Al2AsP (P-4m2)
functional: r2SCAN meta-GGA
max. principal κ_L (300 K, BTE, r2SCAN): 69.32 W/(m K)

Al2SiTe (I-42d)
functional: r2SCAN meta-GGA
max. principal κ_L (300 K, BTE, r2SCAN): 16.28 W/(m K)
r2SCAN gain in phonon thermal conductivity at 300 K with all elements monoisotopic: 5.11 %

LaMoN3 (C2/c)
functional: r2SCAN meta-GGA
max. principal κ_L (300 K, BTE, r2SCAN): 4.88 W/(m K)

calcium ferrite-type CaAl2O4
functional: r2SCAN meta-GGA
max. principal κ_L (300 K, BTE, r2SCAN): 22.25 W/(m K)
r2SCAN gain in phonon thermal conductivity at 300 K with all elements monoisotopic: 1.17 %